[HSE06] In5Ga2AsSb6 in #8, neutral Ga vacancy (next to 4 Sb), 42-atom cell (remark: doubtful: a hybrid seldom loses a moment, so this one has probably kept a false state from its start): calculated E_gap (HOMO-LUMO) = 0.000 eV, total spin magnetic moment of the cell = 0.000 μ_B, largest on-site spin moment = 0.000 μ_B
[r2SCAN+rVV10] Ga6Al2N5P3 in #6, C substituting for P (site 1 of 3), 1 in 6: calculated E_gap (HOMO-LUMO) = 0.000 eV
[PBEsol] Tl2PtCl6 in Fm-3m, Fe substituting for Pt, 1 in 4: calculated E_gap (HOMO-LUMO) = 0.000 eV
[r2SCAN+D3(BJ)] orthorhombic CuGeO3, Na substituting for Ge, 1 in 6 (remark: not the ground state): calculated E_gap (HOMO-LUMO) = 0.000 eV
[DD-PBE0] Sr3Lu4O9 in #146, Er substituting for Lu (site 1 of 4), 1 in 8: calculated E_gap (HOMO-LUMO) = 5.908 eV, total spin magnetic moment of the cell = 3 μ_B, largest on-site spin moment = 2.958 μ_B
[HSE06] In6AlSb7 in Cm, Ge substituting for In (site 4 of 6), 1 in 18: calculated E_gap (HOMO-LUMO) = 0.000 eV
[LDA] ordered Pb2SnS2.5Se0.5 in #6: calculated E_gap (HOMO-LUMO) = 0.029 eV
[HSE06] GdAlO3 perovskite in #62, As substituting for Al, 1 in 8: calculated E_gap (HOMO-LUMO) = 4.560 eV, total spin magnetic moment of the cell = 56 μ_B, largest on-site spin moment = 6.938 μ_B
[HSE06] MgAg2GeTe4 in I-42m, neutral Ge-on-Mg antisite, 32-atom cell: calculated E_gap (HOMO-LUMO) = 0.000 eV
[HSE06] Rb2AgAuH6 in #139, Pb substituting for Au, 1 in 4: calculated E_gap (HOMO-LUMO) = 0.000 eV
[r2SCAN] In3GaAl3P7 in #8, neutral P vacancy (site 3 of 7), 42-atom cell: calculated E_gap (HOMO-LUMO) = 0.000 eV
[AM05] ordered Sr0.5Ca0.5O2 in #5, Yb substituting for Ca, 1 in 9 (remark: 4f levels left out): calculated E_gap (HOMO-LUMO) = 0.000 eV